| compound | case | method | minimum Hirshfeld spin population on any Cl atom | maximum Hirshfeld spin population ρs(Cl) |
|---|---|---|---|---|
| gaseous B(CH2SiMe3)Cl2⁺ | doublet, cation of: dichloro(trimethylsilylmethyl)borane | ωB97X-D3(BJ) | 0.00 | 0.01 |